First-principles data

We ran r2SCAN+rVV10 on Rb3Y3NpTe8 (R-3m) and found that its nearest neighbours (Np–Te) is 3.08 Å, its nearest neighbours (Y–Te) is 3.09 Å and its nearest neighbours (Rb–Te) is 3.62 Å.
When Co3Al3Si (R-3m) is calculated with r²SCAN, the nearest neighbours (Co–Al) is 2.40 Å and the nearest neighbours (Co–Si) is 2.40 Å.
When Mo3Fe3C (Fd-3m) is calculated with r²SCAN, the nearest neighbours (Mo–C) is 2.12 Å and the nearest neighbours (Fe–Fe) is 2.41 Å.
When Eu2RhAl4Ge2 (I4/mmm) is calculated with r²SCAN, the nearest neighbours (Rh–Al) is 2.51 Å, the nearest neighbours (Al–Ge) is 2.75 Å and the nearest neighbours (Eu–Ge) is 3.07 Å.
We ran r²SCAN on Hf2Co2Ir2InAl (P-4m2) and found that its nearest neighbours (Hf–Ir) is 2.68 Å, its nearest neighbours (Ir–Al) is 2.68 Å, its nearest neighbours (Hf–Co) is 2.69 Å and its nearest neighbours (Co–In) is 2.76 Å.
When MgZrRhCu (F-43m) is calculated with r²SCAN, the nearest neighbours (Mg–Rh) is 2.76 Å and the nearest neighbours (Zr–Cu) is 2.76 Å.
We ran r2SCAN+rVV10 on ZnIBr (Ima2) and found that its nearest neighbours (Zn–Br) is 2.44 Å and its nearest neighbours (Zn–I) is 2.61 Å.
When Ti3Cu4Al2 (P-3m1) is calculated with r²SCAN, the nearest neighbours (Cu–Al) is 2.53 Å and the nearest neighbours (Ti–Cu) is 2.55 Å.
We ran r²SCAN on NbPt12Sn3 (P4/mmm) and found that its nearest neighbours (Nb–Pt) is 2.77 Å, its nearest neighbours (Pt–Pt) is 2.77 Å and its nearest neighbours (Pt–Sn) is 2.81 Å.
When BaMg2Pd3 (P6/mmm) is calculated with r²SCAN, the nearest neighbours (Mg–Pd) is 2.68 Å and the nearest neighbours (Ba–Mg) is 3.41 Å.
When SrIn2CrBr6 (P-1) is calculated with r2SCAN+U+rVV10, the nearest neighbours (Cr–Br) is 2.54 Å, the nearest neighbours (Sr–Br) is 3.00 Å and the nearest neighbours (In–Br) is 3.16 Å.
When Li3Y3USe8 (R-3m) is calculated with r2SCAN+rVV10, the nearest neighbours (Li–Se) is 2.83 Å, the nearest neighbours (U–Se) is 2.84 Å and the nearest neighbours (Y–Se) is 2.85 Å.
We ran r²SCAN on ZrRuGa5 (P4/mmm) and found that its nearest neighbours (Ru–Ga) is 2.49 Å, its nearest neighbours (Ga–Ga) is 2.71 Å and its nearest neighbours (Zr–Ga) is 2.91 Å.
We ran r²SCAN on YTaGe (P4/nmm) and found that its nearest neighbours (Ta–Ge) is 2.77 Å and its nearest neighbours (Y–Ge) is 2.96 Å.
We ran r²SCAN on Y14ScMg (Amm2) and found that its nearest neighbours (Y–Mg) is 3.27 Å, its nearest neighbours (Y–Y) is 3.43 Å and its nearest neighbours (Y–Sc) is 3.47 Å.
We ran r²SCAN on LiAg(NO3)2 (C2/c) and found that its nearest neighbours (N–O) is 1.24 Å, its nearest neighbours (Li–O) is 2.17 Å and its nearest neighbours (Ag–O) is 2.41 Å.
When BaAgInF6 (P312) is calculated with r²SCAN, the nearest neighbours (In–F) is 2.08 Å, the nearest neighbours (Ag–F) is 2.44 Å and the nearest neighbours (Ba–F) is 2.61 Å.
We ran r²SCAN on BaSb2Xe5F22 (Fmmm) and found that its nearest neighbours (Sb–F) is 1.89 Å, its nearest neighbours (Xe–F) is 2.01 Å and its nearest neighbours (Ba–F) is 2.77 Å.
We ran r²SCAN on Mn4InC2As (P-6m2) and found that its nearest neighbours (Mn–C) is 1.97 Å, its nearest neighbours (Mn–As) is 2.49 Å and its nearest neighbours (Mn–In) is 2.87 Å.
When Fe3Al5O12 (C2/m) is calculated with r2SCAN+U, the nearest neighbours (Fe–O) is 1.82 Å and the nearest neighbours (Al–O) is 1.83 Å.
We ran r²SCAN on Ta4Nb2In3C3 (C2/c) and found that its nearest neighbours (Ta–C) is 2.17 Å, its nearest neighbours (Nb–C) is 2.20 Å and its nearest neighbours (Nb–In) is 3.01 Å.
When YSnGe2 (P4/mmm) is calculated with r²SCAN, the nearest neighbours (Sn–Ge) is 3.09 Å and the nearest neighbours (Y–Ge) is 3.09 Å.
We ran r²SCAN on Ta2AlB6 (P6/mmm) and found that its nearest neighbours (B–B) is 1.74 Å, its nearest neighbours (Al–B) is 2.40 Å and its nearest neighbours (Ta–B) is 2.42 Å.
When CuAl2Se3S (P1) is calculated with r²SCAN, the nearest neighbours (Al–S) is 2.26 Å, the nearest neighbours (Cu–S) is 2.30 Å and the nearest neighbours (Cu–Se) is 2.39 Å.
We ran r2SCAN+U on NaMn2H2Si3BO11 (P-1) and found that its nearest neighbours (H–O) is 0.97 Å, its nearest neighbours (B–O) is 1.44 Å, its nearest neighbours (Si–O) is 1.60 Å, its nearest neighbours (Mn–O) is 2.15 Å and its nearest neighbours (Na–O) is 2.31 Å.
When W(BO3)2 (C2/m) is calculated with r2SCAN+rVV10, the nearest neighbours (B–O) is 1.36 Å and the nearest neighbours (W–O) is 1.89 Å.
When Ta4Cr3Fe (Pmmm) is calculated with r²SCAN, the nearest neighbours (Ta–Fe) is 2.64 Å and the nearest neighbours (Ta–Cr) is 2.65 Å.
We ran r²SCAN on Ba2Au12Ga7 (P-3) and found that its nearest neighbours (Au–Ga) is 2.59 Å and its nearest neighbours (Ba–Au) is 3.36 Å.
We ran r²SCAN on VMoP2 (P-3m1) and found that its nearest neighbours (V–P) is 2.38 Å and its nearest neighbours (Mo–P) is 2.46 Å.
When Ti2Ru (Cmcm) is calculated with r²SCAN, the nearest neighbours (Ti–Ru) is 2.58 Å.
We ran r2SCAN+rVV10 on Cs3Sc2Br9 (P63/mmc) and found that its nearest neighbours (Sc–Br) is 2.54 Å and its nearest neighbours (Cs–Br) is 3.81 Å.
We ran r2SCAN+rVV10 on C10H11BrN4 (P-1) and found that its nearest neighbours (C–H) is 1.08 Å, its nearest neighbours (N–N) is 1.31 Å, its nearest neighbours (C–N) is 1.33 Å and its nearest neighbours (C–Br) is 1.98 Å.